Computed values

W2Ca3N6 [I4/mmm, no. 139], -1% equibiaxial strain in (001) by r2SCAN → density of states within about 0.4 eV of the Fermi level 0.083 states/eV per atom, energy relative to the unstrained cell 3.395 meV/atom, mean in-plane stress, positive in tension -3.742 GPa